Relaxed structures from a DFT study of the etch step (*NH)3SiF + HF(g) + HF(g) → (*NH)2SiF2 + *NH2 + HF(g) (HF breaking the Si-N back bond, with a second HF as the proton's relay; NH in place of three of the site's O neighbours) on α-cristobalite SiO2(101) with 4.9 single silanols per nm²

They can include metastable forms and reference structures, such as a clean host or a free molecule. Learned potentials proposed many of the starting structures, and made any amorphous part.

A slab (F3H20N3O60Si32), relaxed in r2SCAN+rVV10 with the first 40 atoms held:
118
Lattice="12.8567 0 0 -2.0524 12.6918 0 0 0 25" pbc="T T F"
H 7.08 2.814 6
H 3.353 5.987 6
H -0.375 9.16 6
H 8.755 12.333 6
H 1.73 0.184 6.474
H 10.859 3.357 6.474
H 7.132 6.53 6.474
H 3.405 9.703 6.474
O 5.86 1.102 7.332
O 2.133 4.275 7.332
O 11.262 7.448 7.332
O 7.535 10.621 7.332
Si 6.589 2.542 7.355
Si 2.862 5.715 7.355
Si -0.866 8.888 7.355
Si 8.264 12.061 7.355
Si 2.254 0.295 7.843
O 9.267 0.518 7.774
Si 11.383 3.467 7.843
O 5.539 3.691 7.774
Si 7.656 6.64 7.843
O 1.812 6.864 7.774
Si 3.929 9.813 7.843
O 10.941 10.037 7.774
O 0 2.816 7.898
O 9.129 5.989 7.898
O 5.402 9.162 7.898
O 1.675 12.335 7.898
Si 5.232 0.017 8.345
O 2.383 1.84 8.29
Si 1.505 3.19 8.345
O 11.512 5.013 8.29
Si 10.634 6.363 8.345
O 7.785 8.186 8.29
Si 6.907 9.536 8.345
O 4.058 11.358 8.29
O 7.806 2.577 8.414
O 4.078 5.75 8.414
O 0.351 8.923 8.414
O 9.481 12.096 8.414
Si 9.101 1.72 8.844
Si 5.375 4.894 8.846
Si 10.777 11.236 8.849
O 10.408 2.667 8.871
O 6.682 5.843 8.862
Si 1.651 8.065 8.856
O 2.952 9.029 8.861
O -0.775 12.19 8.861
O 1.523 3.852 9.817
O 10.661 7.012 9.82
O 6.983 10.164 9.819
O 5.295 0.597 9.857
O 5.167 4.297 10.326
O 10.547 10.671 10.341
O 8.882 1.134 10.351
O 1.482 7.503 10.355
H 4.883 11.579 10.614
Si 4.579 0.476 11.312
O 0.15 2.213 11.295
Si 0.896 3.652 11.289
O 9.215 5.452 11.338
Si 10.044 6.838 11.298
O 5.628 8.49 11.299
Si 6.335 9.94 11.28
O 1.738 11.752 11.309
O 3.55 1.703 11.541
N 5.26 11.242 11.494
O -0.126 4.85 11.631
O 9.055 8.074 11.623
Si 9.531 1.422 11.797
Si 5.729 4.499 11.83
Si -1.737 10.872 11.842
Si 2.014 7.727 11.875
O 10.958 0.713 11.97
O 7.201 3.842 11.952
O 3.491 7.105 12.045
O -0.29 10.186 11.964
O 9.632 2.983 12.124
O 5.871 6.055 12.21
O 2.113 9.296 12.243
O -1.551 12.442 12.195
Si 12.491 1.103 12.347
Si 8.701 4.303 12.344
O 2.07 3.673 12.4
O 11.226 6.847 12.394
Si 5.034 7.43 12.383
O 7.482 10.051 12.42
Si 1.217 10.631 12.369
N 5.768 0.574 12.541
Si 3.387 2.804 12.735
O 4.703 3.739 12.819
Si -0.307 5.988 12.788
O 0.986 6.948 12.843
Si 8.804 9.179 12.781
Si 5.044 12.278 12.793
O 10.074 10.179 12.865
N 8.539 0.655 13.088
H 5.566 1.172 13.345
H 9.197 0.102 13.644
H 8.221 1.463 13.771
O 12.493 1.66 13.864
O 8.872 4.854 13.859
O 5.157 8.012 13.882
O 1.329 11.178 13.884
O 3.158 2.036 14.145
H 1.108 12.092 14.084
H 6.033 8.174 14.249
O 8.45 8.48 14.201
F 5.067 11.477 14.152
H 0.464 1.92 14.281
O -0.487 5.335 14.253
H 11.518 4.934 14.449
H 8.52 4.192 14.486
H 8.956 7.713 14.483
F 7.811 2.524 14.637
H 3.925 2.051 14.745
H 6.594 2.215 14.972
F 5.648 1.845 15.123

A slab (F3H20N3O60Si32), relaxed in r2SCAN+rVV10 with the first 40 atoms held:
118
Lattice="12.8567 0 0 -2.0524 12.6918 0 0 0 25" pbc="T T F"
H 7.08 2.814 6
H 3.353 5.987 6
H -0.375 9.16 6
H 8.755 12.333 6
H 1.73 0.184 6.474
H 10.859 3.357 6.474
H 7.132 6.53 6.474
H 3.405 9.703 6.474
O 5.86 1.102 7.332
O 2.133 4.275 7.332
O 11.262 7.448 7.332
O 7.535 10.621 7.332
Si 6.589 2.542 7.355
Si 2.862 5.715 7.355
Si -0.866 8.888 7.355
Si 8.264 12.061 7.355
Si 2.254 0.295 7.843
O 9.267 0.518 7.774
Si 11.383 3.467 7.843
O 5.539 3.691 7.774
Si 7.656 6.64 7.843
O 1.812 6.864 7.774
Si 3.929 9.813 7.843
O 10.941 10.037 7.774
O 0 2.816 7.898
O 9.129 5.989 7.898
O 5.402 9.162 7.898
O 1.675 12.335 7.898
Si 5.232 0.017 8.345
O 2.383 1.84 8.29
Si 1.505 3.19 8.345
O 11.512 5.013 8.29
Si 10.634 6.363 8.345
O 7.785 8.186 8.29
Si 6.907 9.536 8.345
O 4.058 11.358 8.29
O 7.806 2.577 8.414
O 4.078 5.75 8.414
O 0.351 8.923 8.414
O 9.481 12.096 8.414
Si 9.109 1.718 8.856
O 10.408 2.674 8.864
Si 5.378 4.894 8.853
O 6.679 5.847 8.861
Si 1.647 8.062 8.858
O 2.947 9.032 8.862
Si 10.775 11.235 8.851
O -0.769 12.186 8.863
O 1.543 3.909 9.781
O 10.647 7.027 9.815
O 6.949 10.15 9.825
O 5.234 0.572 9.884
O 5.21 4.291 10.343
O 1.461 7.484 10.349
O 10.542 10.668 10.338
O 8.926 1.141 10.359
H 4.805 11.587 10.622
O 0.259 2.188 11.211
Si 0.894 3.672 11.231
O 9.117 5.459 11.239
Si 4.489 0.464 11.317
Si 9.967 6.837 11.262
O 5.517 8.508 11.292
Si 6.27 9.942 11.275
N 5.217 11.268 11.491
O 1.773 11.72 11.51
O 3.502 1.703 11.585
O -0.203 4.806 11.562
O 8.998 8.08 11.6
Si 9.534 1.438 11.843
Si 5.71 4.517 11.872
Si 1.946 7.678 11.888
Si 11.083 10.87 11.852
O 11.017 0.83 11.995
O -0.336 10.157 11.984
O 9.656 3.032 12.099
O 7.179 3.871 12.104
O 3.422 7.06 12.082
O 5.812 6.075 12.234
O -1.552 12.435 12.191
Si 12.56 1.141 12.323
O 2.076 3.812 12.325
Si 8.72 4.329 12.335
O 2.045 9.237 12.282
O 11.133 6.805 12.384
Si 4.959 7.445 12.394
O 7.404 10.017 12.423
Si 1.144 10.561 12.495
N 5.734 0.648 12.594
H 6.064 1.619 12.627
Si 3.3 2.855 12.748
Si -0.411 5.924 12.726
O 4.688 3.689 12.823
O 0.888 6.879 12.819
Si 8.746 9.178 12.772
O 10.01 10.184 12.849
Si 5.172 12.327 12.793
N 8.496 0.718 12.981
H 5.202 0.533 13.552
O -0.108 1.799 13.795
O 8.934 4.916 13.832
H 8.555 1.089 13.926
O 5.083 8.041 13.885
O 1.072 11.05 14.011
H 0.796 1.788 14.15
O 2.858 2.195 14.146
O -0.785 5.2 14.134
F 4.934 11.521 14.123
H 9.841 4.9 14.167
H 5.956 8.227 14.248
O 8.411 8.462 14.187
H -0.313 4.397 14.378
H 1.659 11.714 14.421
H 8.909 7.685 14.454
H 3.462 1.532 14.565
F 4.572 0.424 14.832
F 6.742 1.5 15.236
H 5.891 1.063 15.303

A slab (F3H20N3O60Si32), relaxed in r2SCAN+rVV10 with the first 40 atoms held:
118
Lattice="12.8567 0 0 -2.0524 12.6918 0 0 0 25" pbc="T T F"
H 7.08 2.814 6
H 3.353 5.987 6
H -0.375 9.16 6
H 8.755 12.333 6
H 1.73 0.184 6.474
H 10.859 3.357 6.474
H 7.132 6.53 6.474
H 3.405 9.703 6.474
O 5.86 1.102 7.332
O 2.133 4.275 7.332
O 11.262 7.448 7.332
O 7.535 10.621 7.332
Si 6.589 2.542 7.355
Si 2.862 5.715 7.355
Si -0.866 8.888 7.355
Si 8.264 12.061 7.355
Si 2.254 0.295 7.843
O 9.267 0.518 7.774
Si 11.383 3.467 7.843
O 5.539 3.691 7.774
Si 7.656 6.64 7.843
O 1.812 6.864 7.774
Si 3.929 9.813 7.843
O 10.941 10.037 7.774
O 0 2.816 7.898
O 9.129 5.989 7.898
O 5.402 9.162 7.898
O 1.675 12.335 7.898
Si 5.232 0.017 8.345
O 2.383 1.84 8.29
Si 1.505 3.19 8.345
O 11.512 5.013 8.29
Si 10.634 6.363 8.345
O 7.785 8.186 8.29
Si 6.907 9.536 8.345
O 4.058 11.358 8.29
O 7.806 2.577 8.414
O 4.078 5.75 8.414
O 0.351 8.923 8.414
O 9.481 12.096 8.414
Si 9.101 1.719 8.845
O 10.407 2.669 8.868
Si 5.377 4.892 8.851
O 6.681 5.845 8.861
Si 1.65 8.063 8.856
O 2.951 9.027 8.862
Si 10.778 11.238 8.851
O -0.774 12.192 8.861
O 1.557 3.881 9.795
O 10.645 7.011 9.824
O 6.96 10.16 9.822
O 5.269 0.597 9.859
O 8.878 1.132 10.345
O 5.196 4.292 10.336
O 10.564 10.685 10.35
O 1.468 7.492 10.353
H 4.771 11.535 10.633
O 0.132 2.261 11.24
Si 0.901 3.687 11.247
Si 4.561 0.484 11.324
O 9.172 5.471 11.344
Si 10.01 6.854 11.294
O 5.597 8.485 11.297
Si 6.288 9.948 11.276
O 1.75 11.74 11.331
O -0.131 4.889 11.544
N 5.199 11.231 11.502
O 3.516 1.701 11.554
O 9.038 8.101 11.619
Si 9.511 1.401 11.806
Si 5.71 4.493 11.86
Si 1.988 7.715 11.877
Si -1.754 10.91 11.862
O 10.974 0.753 11.956
O -0.314 10.217 12.033
O 9.616 2.979 12.109
O 7.185 3.852 12.055
O 3.462 7.092 12.061
O 5.84 6.053 12.23
O 2.087 9.285 12.231
O -1.567 12.481 12.206
Si 12.503 1.157 12.314
O 2.055 3.724 12.372
Si 8.708 4.303 12.353
O 11.192 6.852 12.398
Si 5.005 7.431 12.387
O 7.437 10.062 12.416
Si 1.207 10.633 12.39
N 5.755 0.594 12.545
Si 3.342 2.811 12.743
Si -0.342 5.974 12.736
O 4.674 3.723 12.827
O 0.949 6.934 12.846
Si 8.771 9.212 12.772
Si 5.057 12.317 12.786
O 10.032 10.221 12.863
N 8.563 0.609 13.06
H 5.556 1.204 13.34
H 9.218 0 13.556
O -0.149 1.719 13.825
O 8.969 4.858 13.864
O 5.126 8.024 13.883
O 1.213 11.211 13.899
H 8.364 1.574 14.005
H -0.312 2.651 14.013
O -0.596 5.171 14.13
F 5.009 11.502 14.148
O 3.156 2.104 14.178
H 6.002 8.207 14.24
O 8.422 8.512 14.195
H 2.023 11.54 14.294
H 2.316 1.672 14.363
H 11.336 5.15 14.403
H 8.724 4.192 14.525
H 8.966 7.783 14.504
F 8.244 2.351 14.761
F 5.902 1.674 15.207
H 6.789 2.012 15.18
